Calculated properties

MoB-type WB(110) surface, 5.6 Å film; r²SCAN; density of states within about 0.2 eV of the Fermi level: 0.435 states/eV per atom
VSnS4 (P2/m); LDA; density of states within about 0.2 eV of the Fermi level: 0.514 states/eV per atom; spin polarisation near the Fermi level: 27.66 %; largest spin moment on one atom: 0.515 μB
CoAl3 (R-3m); r²SCAN; density of states within about 0.2 eV of the Fermi level: 0.373 states/eV per atom; mean Fermi velocity: 6.333 10⁵ m/s; spin polarisation near the Fermi level: -29.84 %; largest spin moment on one atom: 0.979 μB
hcp Co (P63/mmc), (0001) surface, 10.1 Å film; GGA-PBE; density of states within about 0.2 eV of the Fermi level: 0.984 states/eV per atom; spin polarisation near the Fermi level: -68.21 %; largest spin moment on one atom: 1.742 μB
YAl2Ge2 (P-3m1); revPBE; density of states within about 0.2 eV of the Fermi level: 0.307 states/eV per atom
rocksalt TaC(110) surface (Fm-3m), 6.3 Å film; GGA-PBEsol; density of states within about 0.2 eV of the Fermi level: 0.410 states/eV per atom
TaZrN, (100)-cut slab, about 8 Å thick, with Al for the outermost Zr; AM05; density of states within about 0.2 eV of the Fermi level: 0.483 states/eV per atom
TiNbSi4(110) surface (F222), 4.2 Å film; r2SCAN+rVV10; density of states within about 0.2 eV of the Fermi level: 0.683 states/eV per atom
TiSi (Cmmm); LDA (VWN); density of states within about 0.2 eV of the Fermi level: 0.540 states/eV per atom
Sc5N4P (I4/m), (001) surface, 7.1 Å film; GGA-PBE; density of states within about 0.2 eV of the Fermi level: 0.023 states/eV per atom
Nb2CN(100) surface (Imm2), 7.4 Å film; r²SCAN; density of states within about 0.2 eV of the Fermi level: 0.654 states/eV per atom
Ag3Pd(111) surface (Pm-3m), 7.1 Å film; RPBE (remark: doubtful); density of states within about 0.2 eV of the Fermi level: 0.175 states/eV per atom
Ga (Cmce); GGA-PBE; density of states within about 0.2 eV of the Fermi level: 0.225 states/eV per atom; mean Fermi velocity: 7.473 10⁵ m/s
YCl (R-3m), sheet, 2 layers; LDA; density of states within about 0.2 eV of the Fermi level: 1.755 states/eV per atom
Hf3Ge2 (P4/mbm); r²SCAN; density of states within about 0.2 eV of the Fermi level: 0.597 states/eV per atom
PtPd2Ni3Si3 (Amm2), (010) surface, 21.3 Å film; r²SCAN; density of states within about 0.2 eV of the Fermi level: 0.271 states/eV per atom